DFT results

compound, symmetry, case, functional, average lateral strain [%]
Ti2Si3C5, P3m1, +0.5% uniaxial strain along [0001], PBEsol, -0.118
VHfTaC3, P-3m1, +0.8% axial strain in the [0001] direction, PBE, -0.193
gallium monoselenide, I4/mcm, +1.2% axial strain in the [110] direction, r²SCAN, -0.241
MnFeNi, P3m1, -0.75% axial strain in the [0001] direction, PBEsol, 0.146
Ga2PAs, P3m1, +0.8% axial strain in the [0001] direction, LDA, -0.130
t-zirconium(IV) oxide, -, +1% axial strain in the [001] direction, PBEsol, -0.106
TaNbVN3, P3m1, -1.5% axial strain in the [0001] direction, LDA, 0.288
Cs4Au6S5, P31m, +1.5% axial strain in the [0001] direction, PBEsol, -0.448
AgCu5Sn2, Pm, +2.4% uniaxial strain along [001], LDA, -0.968
LaLuO3, P3m1, -1% uniaxial strain along [0001], PBEsol, 0.245
Cd2SSe, P3m1, +1.5% uniaxial strain along [0001], PBE, -0.450
SrCaCu2Sb2, P-3m1, -1% uniaxial strain along [0001], PBE, 0.149
CdZnS2, P3m1, +0.75% axial strain in the [1-100] direction, PBE, -0.233
WZ aluminium arsenide, -, -2.4% axial strain in the [11-20] direction, PBEsol, 0.596
NaLaHf2O6, I-42m, +2% uniaxial strain along [001], PBEsol, -0.525
GaAlO3, R32, +2.4% axial strain in the [0001] direction, PBE, -0.461
Ta3W3N4, P4mm, +1.5% axial strain in the [001] direction, r²SCAN, -0.320
Mg3CdZn2O6, P3m1, +1% axial strain in the [11-20] direction, PBE, -0.350
ScInN2, R-3m, -2.25% uniaxial strain along [0001], PBEsol, 0.490
CsTlTiF6, P3m1, -3% axial strain in the [11-20] direction, PBEsol, 1.341
hcp Tc, P63/mmc, +2.4% uniaxial strain along [1-100], PBEsol, -0.702
CrNbN2, P4/mmm, +1.6% axial strain in the [001] direction, PBEsol, -0.226
In2PAs, P-4m2, -2% axial strain in the [001] direction, PBEsol, 0.744
Ni3Zn2Al, P4/mmm, +2.4% axial strain in the [110] direction, PBE, -1.141
SrIn2, P6_3/mmc, +1% axial strain in the [1-100] direction, PBE, -0.267
Cu2InGaSe4, I-42m, +2.25% axial strain in the [001] direction, PBE, -0.832
C14 TiMn2, -, +3% axial strain in the [1-100] direction, PBEsol, -1.113
CaTiMoO6, P312, +1% axial strain in the [0001] direction, r²SCAN, -0.158
Hg8S5Se3, P3m1, +1.6% axial strain in the [0001] direction, PBEsol, -0.513
WMo3Te8, P-6m2, +1% axial strain in the [1-100] direction, rVV10, -0.230
Mo3ReS6Se2, P-6m2, +0.5% uniaxial strain along [1-100], PBE+D3(BJ), -0.102
Ti3Co3GeSi2, P-6, -1.2% axial strain in the [1-100] direction, LDA, 0.365